Computed values

| Crystal | Space group | Theory | Result | lab value |
|---|---|---|---|---|
| HfRuSb | F-43m | r²SCAN+rVV10 | ρ 10.85 g/cm3; decomposition energy (negative if stable) 79 meV/atom; cohesive energy 5.99 eV atom⁻¹; density of states at the Fermi energy 1.11 per eV per atom | - |
| Lu<sub>2</sub>Al | P6<sub>3</sub>/mmc | r²SCAN+rVV10 | ρ 8.80 g/cm3; decomposition energy (negative if stable) 7 meV/atom; cohesive energy 4.63 eV atom⁻¹; density of states at the Fermi energy 0.82 per eV per atom | - |
| CsYHgTe<sub>3</sub> | Cmcm | r²SCAN+rVV10 | ρ 6.08 g/cm3; decomposition energy (negative if stable) -26 meV/atom; cohesive energy 3.42 eV atom⁻¹ | - |
| TaVO<sub>5</sub> | Cc | r²SCAN | ρ 5.17 g/cm3; decomposition energy (negative if stable) 31 meV/atom; cohesive energy 6.64 eV atom⁻¹ | - |
| SrZnGaP<sub>2</sub> | R-3m | r²SCAN | ρ 4.40 g/cm3; decomposition energy (negative if stable) 14 meV/atom | - |
| Sc<sub>3</sub>IrC<sub>4</sub> | C2/m | r²SCAN | ρ 6.71 g/cm3; decomposition energy (negative if stable) -23 meV/atom; cohesive energy 6.83 eV atom⁻¹; density of states at the Fermi energy 0.17 per eV per atom | - |
| ordered ZnI<sub>1.5</sub>Cl<sub>0.5</sub> | P222<sub>1</sub> | r²SCAN+rVV10 | ρ 4.46 g/cm3; cohesive energy 2.35 eV atom⁻¹ | - |
| Zr<sub>6</sub>FePb<sub>2</sub> | P-62m | r²SCAN | ρ 8.48 g/cm3; decomposition energy (negative if stable) 12 meV/atom; cohesive energy 5.18 eV atom⁻¹; density of states at the Fermi energy 0.94 per eV per atom | - |
| MnFe<sub>2</sub>B<sub>4</sub> | Immm | r²SCAN | ρ 6.28 g/cm3; decomposition energy (negative if stable) 31 meV/atom; cohesive energy 5.61 eV atom⁻¹; density of states at the Fermi energy 0.26 per eV per atom | - |
| K<sub>2</sub>CN<sub>2</sub> | C2/m | r²SCAN+rVV10 | ρ 2.24 g/cm3; decomposition energy (negative if stable) -167 meV/atom; cohesive energy 4.46 eV atom⁻¹ | - |
| BaMgS<sub>4</sub> | P4/nbm | r²SCAN | ρ 3.63 g/cm3; decomposition energy (negative if stable) 187 meV/atom; cohesive energy 3.82 eV atom⁻¹ | - |
| AcAs | Fm-3m | r²SCAN+rVV10 | ρ 7.59 g/cm3; decomposition energy (negative if stable) -429 meV/atom; cohesive energy 5.23 eV atom⁻¹ | - |
| Li<sub>3</sub>NbS<sub>4</sub> | I-42m | r²SCAN | ρ 2.31 g/cm3; cohesive energy 4.21 eV atom⁻¹ | Li3NbS4 (rock salt): density = 2.92 g/cm³ (powder, mechanochemically prepared, may contain amorphous phase, gas pycnometry) |
| Cu2TeSe | P4mm | GGA-PBEsol | ρ 7.04 g/cm3; density of states at the Fermi energy 0.61 per eV per atom | - |
| LaRu<sub>4</sub>B<sub>4</sub> | P4<sub>2</sub>/n | r²SCAN | ρ 8.54 g/cm3; decomposition energy (negative if stable) 10 meV/atom; cohesive energy 6.51 eV atom⁻¹; density of states at the Fermi energy 0.72 per eV per atom | - |
| Ge3Br4Cl2 | P-1 | r²SCAN+rVV10 | ρ 3.84 g/cm3 | - |
| Na<sub>6</sub>Pd<sub>2</sub>As | P-62m | r²SCAN | ρ 3.67 g/cm3; decomposition energy (negative if stable) 158 meV/atom; cohesive energy 2.10 eV atom⁻¹; density of states at the Fermi energy 0.22 per eV per atom | - |
| Tl<sub>2</sub>O | R-3m | r²SCAN | ρ 9.83 g/cm3; decomposition energy (negative if stable) -92 meV/atom; cohesive energy 3.00 eV atom⁻¹ | density = 10.36 g/cm³ (rhombohedral), cohesive energy = 2.69 eV per atom (heats of formation) |
| InAsO<sub>4</sub> | I-4 | r²SCAN | ρ 3.73 g/cm3; cohesive energy 4.23 eV atom⁻¹ | - |
| Tl3ReO5 | I4mm | r²SCAN | ρ 8.90 g/cm3; decomposition energy (negative if stable) -11 meV/atom; cohesive energy 4.45 eV atom⁻¹ | - |
| LuAu | Cmcm | r²SCAN | ρ 13.90 g/cm3; decomposition energy (negative if stable) -90 meV/atom; cohesive energy 4.81 eV atom⁻¹; density of states at the Fermi energy 0.68 per eV per atom | - |
| BiSbCl<sub>2</sub> | C2/m | optB86b-vdW | ρ 5.45 g/cm3; decomposition energy (negative if stable) 38 meV/atom | - |
| NaNbSi<sub>2</sub>O<sub>7</sub>·3H<sub>2</sub>O | Cc | r²SCAN | ρ 2.88 g/cm3; decomposition energy (negative if stable) 30 meV/atom; cohesive energy 5.00 eV atom⁻¹ | - |
| Rb<sub>3</sub>(NO<sub>2</sub>)I<sub>2</sub> | C2 | r²SCAN+rVV10 | ρ 3.35 g/cm3; decomposition energy (negative if stable) 16 meV/atom; cohesive energy 3.34 eV atom⁻¹ | - |